Relaxed structures from a DFT study of the gas-phase silylation ReF6 + Si2Cl6 → Re(SiCl3)F5 + SiCl3F

They can include metastable forms and fragments. Learned potentials proposed many of the starting structures.

A free molecule (3 Cl, 5 F, 1 Re and 1 Si atoms, doublet), relaxed in ωB97X-D3(BJ):
10
pbc="F F F"
Re 0.103 0.887 0.679
Cl 0.981 -0.92 -2.434
Si -0.257 -1.053 -0.856
Cl -2.169 -0.92 -1.516
Cl -0.038 -2.775 0.156
F 1.608 -0.259 0.438
F 0.491 1.97 -0.766
F 1.457 1.626 1.704
F -0.584 -0.07 2.102
F -1.592 1.514 0.492
